Compound & Symmetry & System & Functional & Remark & Result \\
\hline
Sc$_{2}$Si$_{4}$O$_{11}$ & P-1, No. 2 & - & HSE06+D3(BJ) & - & calculated VBM–CBM gap 6.0 eV \\
zinc blende aluminium nitride & - & [110]–[001] shear strain: +4.5% & DFT-r2SCAN & doubtful & m$_{e}$* 0.37 mₑ \\